We ran RPBE on Sn2Ni3Mn2 (100) (space group P-4m2, tetragonal) (slab: large) and found that its ΔE_H (RPBE) is -0.49 eV, its ΔE_ads(CH3) at the RPBE level is 0.73 eV and its E_ads(H) − E_ads(CH3) (RPBE) is -1.22 eV. When ScCu2O4 (101) (space group C2/c, monoclinic) is calculated with r²SCAN+U, the specific surface energy is 1.51 J m⁻². When Ag5Hg2In5S12O48 (space group P2/m, monoclinic) is calculated with HSE06, the volume is 14.5 Å3/atom. We ran r2SCAN on CuAlZrS4 (space group P4122) and found that its net magnetization is 0.00 Bohr magnetons per atom. We ran the study of doping limits (r²SCAN, against HSE06's band edges) on luzonite Cu3AsS4 and found that its p-type Fermi-level pinning energy above the valence-band maximum is -1.17 eV and its n-type dopability limit below the conduction-band minimum (CBM) is 0.14 eV. We ran HSE06, as a correction to r²SCAN+rVV10 on BaB2Se6 (001) (space group Cmce, orthorhombic) and found that its HSE06 ionization potential is 6.00 eV and its E_vac − EC (HSE06) is 3.37 eV. We ran r2SCAN on TiZr2Si2 (211) (space group P4/mbm, tetragonal) and found that its WF is 3.84 eV. We ran r2SCAN on NiCu2Ge (201) (space group Pmmn, orthorhombic) (slab: large) and found that its r2SCAN-calculated hydrogen adsorption energy ΔE_H is -0.58 eV, its r2SCAN-calculated sulfur adsorption energy ΔE_S is -1.53 eV and its r2SCAN-calculated ΔΔE_ads(H − S) is 0.95 eV. When the (111) surface of Cd2Ta2O7 (space group Fd-3m) is calculated with r2SCAN, the specific surface energy is 1.38 J m⁻². We ran r2SCAN on ReMo11Al8N24 (space group Amm2, orthorhombic) and found that its E is 487 GPa. When the point defect He_{i} in Pd6PaNa (space group P4/mmm, tetragonal) is calculated with r2SCAN, the interstitial helium binding energy is -2.15 eV, the volume change on inserting one He atom is 10.3 Å^3 and the net spin moment change of the simulation cell after inserting one helium atom is 0.00 μ_B. We ran RPA, on RPBE's structures on Pd4Ca4GeSb (110) (space group C2/m, monoclinic) (sites: 2) and found that its H adsorption energy (RPA) is -0.62 eV. When Hf3Cu2Ag (space group P4/nmm) is calculated with r2SCAN, the bulk elastic modulus is 131 GPa. We ran r²SCAN+rVV10 on Al2Zn2MgTe6 (space group C2, monoclinic) and found that its formation energy per atom is -0.62 eV atom⁻¹. When SnTa2O6 (space group C2/c) is calculated with r²SCAN+rVV10, the bulk elastic modulus is 127 GPa. We ran r²SCAN+rVV10 on NaSc2Ta2N5 (space group R-3m) and found that its net magnetization is 0.00 Bohr magnetons per atom.